Within r2SCAN meta-GGA, a neutral Ga-on-Al antisite in GaAlS2Se (Cm) (30-atom cell, from the pure elements) is found to have a ΔE$_{f}$ of 0.99 eV. Within DFT (PBEsol), neutral Pd on the Cu site (PdCu) (site 2 of 3) in Sr$_{2}$PdCu$_{4}$Sb$_{3}$ (P$\bar{4}$m2, No. 115) (30-atom cell, from the pure elements) is found to have a ΔE$_{f}$ of -0.71 eV. Within DFT (PBEsol), TiNb$_{2}$Mo$_{2}$Co (I4/mmm, No. 139) is found to have an atomic volume of 15.2 Å^3/atom. A (010)-oriented surface of SrCuBiS$_{3}$ (P2$_{1}$/m, No. 11) (3.9 Å film) was studied in HSE06 hybrid DFT, where its calculated band gap E$_{g}$ equals 2.37 eV. A (001)-oriented surface of orthorhombic antiperovskite Sr$_{3}$SiO (14.1 Å film) was studied in AM05 (remark: doubtful: it includes the strain energy of another functional's geometry), where its specific surface energy equals 0.75 J/m². A free-standing 2D crystal of MoVS$_{4}$ was studied in HISS, where its density of states within about 0.4 eV of the Fermi energy equals 0.241 states/eV per atom. Ti$_{2}$PtAl$_{3}$ (P6$_{3}$/mmc, No. 194) was studied in HSE06 hybrid DFT (remark: doubtful: it includes the strain energy of another functional's geometry), where its ΔH$_{f}$ equals -0.80 eV atom⁻¹. A (0001)-oriented surface of nickel selenide (P6$_{3}$/m, No. 176) (7.5 Å film) was studied in DFT (PBEsol), where its work function equals 4.66 eV.